DFT results

the learned potential PET-MAD, at its own relaxed structure and not DFT's run on La₈Rh₁₃C₆ [P1, No. 1] finished: MLIP-relaxed volume = 17.23 Å^3/atom, ML-potential energy of formation for structures optimised with the same potential = -0.441 eV per atom, formation energy with respect to competing phases, with relaxations and energies from the same ML interatomic potential = 167 meV atom⁻¹
r2SCAN+U run on Cs2NiCoO4 [C2] finished: ΔH_f = -1.25 eV per atom
r2SCAN+rVV10 run on BiAlO₄ [I4₁md, No. 109] finished: theoretical density = 7.44 g/cm³, energy above the lowest-energy combination of other phases = 84 meV atom⁻¹, energy of cohesion = 4.86 eV per atom
r2SCAN+rVV10 run on (041)-oriented FrNdCdPo₃ surface [Cmcm, No. 63] finished: E_surf = 0.43 J/m2
r2SCAN+rVV10 run on InIrTe [P3m1, No. 156] finished: V/N = 23.1 Å^3/atom
r2SCAN run on MgIn2Ga [Amm2] finished: V/N = 23.8 Å^3/atom
r2SCAN run on CaAlGe₃ [R3m, No. 160] finished: V/N = 23.3 Å^3/atom
r2SCAN with spin-orbit coupling in second variation run on MnCo₂B₄ [Immm, No. 71] finished: μ_orb of the most magnetic atom (r2SCAN) = -0.003 μ_B
PET-MAD, harmonic, on a structure that the potential relaxed and DFT didn't run on NiGa₂Sb₃ [P3m1, No. 156] finished: minimum optical mode frequency at Γ from a machine-learning force field (MLFF, imaginary modes negative) = 6 cm-1, maximum phonon frequency at Γ from a machine-learned interatomic potential (no NAC) = 284 cm-1, lowest cell-doubling zone-boundary phonon frequency (MLIP, imaginary modes shown as negative) = 3 cm-1, imaginary soft-mode frequency from an ML potential (most negative value, 0 if none) = 0 cm-1, highest phonon frequency from a machine-learned interatomic potential = 284 cm-1, average vibrational frequency calculated with a machine-learned force field = 142 cm-1
r2SCAN run on YCu₄Al [F4̄3m, No. 216] finished: ΔH_f = -0.29 eV per atom
r2SCAN run on cobalt orthosilicate (Co₂SiO₄) [I4̄2d, No. 122], (110) surface finished: E_surf = 1.08 J/m2
PET-OMat, harmonic, on a structure that the potential relaxed and DFT didn't run on AlCrGeSe5 [P-1] finished: minimum optical mode frequency at Γ from a machine-learning force field (MLFF, imaginary modes negative) = 21 cm-1, maximum phonon frequency at Γ from a machine-learned interatomic potential (no NAC) = 403 cm-1, lowest cell-doubling zone-boundary phonon frequency (MLIP, imaginary modes shown as negative) = -3 cm-1, highest phonon frequency from a machine-learned interatomic potential = 403 cm-1
r2SCAN+U run on sodium cuprate(III) (NaCuO₂) [R3̄m, No. 166] finished: ΔH_f = -1.11 eV per atom
r2SCAN run on (510)-oriented V₄Rh surface [C2/m, No. 12] finished: vacuum work function = 4.56 eV
r2SCAN run on RbB₂F₇ [P1, No. 1] finished: V/N = 14.3 Å^3/atom
r2SCAN+rVV10 run on Ga₃P₄ [Cmc2₁, No. 36] finished: theoretical density = 4.02 g/cm³, energy above the lowest-energy combination of other phases = 52 meV atom⁻¹, energy of cohesion = 3.72 eV per atom, D(E_F) = 0.02 per eV per atom